Crystal & Case & Theory & Remark & Result \\
\hline
conversion of Rh(acac)* and O* into Rh* and CH3C(O)2CHC(CH3)O* on an Rh(100) slab & acac: acetylacetonate & rev-vdW-DF2 & this method puts whole depositions too far uphill & reaction energy relative to isolated adsorbed species, without coadsorbate interactions 0.66 eV \\
the reaction HCOOH* → COOH* + H* on Ru(0001) precovered with 1.3 (Cp) per nm² & 1.59 nm² cell & optB88-vdW//rev-vdW-DF2 & not checked against measurements & reaction energy relative to isolated adsorbed species, without coadsorbate interactions -0.76 eV \\
elementary step Si3H8* → SiH3SiHSiH3* + H* on TaSi2(10-12) (Si termination) with CH3 pre-adsorbed at 7.9 per nm² & 1.53 nm² of surface per periodic cell & rev-vdW-DF2 & not checked against measurements; the surface itself rearranges; the layer rearranges into a lower form than its reference; an adsorbed state may be short-lived; it may split as it lands; the layer rearranges into a higher form than its reference, and a lower one may exist; the layer has a lower arrangement that the search missed & reaction energy relative to isolated adsorbed species, without coadsorbate interactions -0.37 eV \\
splitting of Pt(C2H5)F5* into co-products PtF5* and C2H5* on the (111) face of platinum & - & rev-vdW-DF2 & this method puts whole depositions too far uphill & reaction energy relative to isolated adsorbed species, without coadsorbate interactions 0.16 eV \\
reaction Al(C2H5)2(hfac)* → Al(C2H5)2* + hfac* on Al/Cu-terminated η2-CuAl(001) (axes b < c < a) & hfac: hexafluoroacetylacetonate & rev-vdW-DF2 & this method puts whole depositions too far uphill & reaction energy relative to isolated adsorbed species, without coadsorbate interactions 0.72 eV \\
elementary step H2O2* → OOH* + H* on Ir(111) precovered with 1.9 cyclopentadienyl groups per nm² & 1.61 nm² of surface per periodic cell & r2SCAN+rVV10//rev-vdW-DF2 & not checked against measurements; an adsorbed state may be short-lived; the layer has a lower arrangement that the search missed & reaction energy relative to isolated adsorbed species, without coadsorbate interactions -0.38 eV \\
Al(C2H5)3–Cl bond-breaking step Al(C2H5)3Cl* → Al(C2H5)3* + Cl* on Al-terminated D023-ZrAl3(110) & - & optB88-vdW//rev-vdW-DF2 & this method puts whole depositions too far uphill & reaction energy relative to isolated adsorbed species, without coadsorbate interactions -0.31 eV \\
InN(0001)-(2×2)-In_ad, clean surface & reaction NH2N(CH3)2(g) → NH2* + N(CH3)2* (dissociative adsorption; NH2 goes to the In rest atom and N(CH3)2 to the In adatom) at an adatom and the nearest rest atom (bare In and bare In), cell cross-section 1.30 nm² parallel to the surface & rev-vdW-DF2//r2SCAN+rVV10 & not checked against measurements; its electronic state is in doubt & ΔE_rxn from the separated reactants to the product -2.41 eV \\